First-principles data

adsorbed HCHO on Si-terminated TaSi₂(10-12) was studied in RPBE//rev-vdW-DF2 (remark: the same calculation in rev-vdW-DF2 missed its lab check; the surface itself rearranges), where its surface binding energy of the adsorbate, Eb (negative if bound) equals -1.14 eV and its E_f [CH₄(g)/H₂O(g)/H₂(g) reference] equals 1.23 eV.

SiI₃OH adsorbed on the Si-terminated (10-11) surface of hexagonal MoSi₂ was studied in RPBE//rev-vdW-DF2 (remark: the same calculation in rev-vdW-DF2 missed its lab check), where its surface binding energy of the adsorbate, Eb (negative if bound) equals 0.18 eV and its formation energy w.r.t. H₂O(g) + SiH₄(g) + HI(g) + H₂(g) equals -2.24 eV.

Within rev-vdW-DF2//r2SCAN+rVV10, adsorbed SiF₄ on amorphous HfO₂ at an OH coverage of 6.7 groups per nm² (intact molecule, surface coverage 0.84 nm^-2) (remark: not checked against measurements; one small patch, and a learned potential made the glass) is found to have an adsorption energy, negative when adsorption is favourable of -1.21 eV.

Within rev-vdW-DF2, tBuCOOH adsorbed on Ru(0001), with a full layer of H in fcc hollows (intact molecule, surface coverage 0.99 nm^-2) (remark: not checked against measurements) is found to have an adsorption energy, negative when adsorption is favourable of -0.42 eV.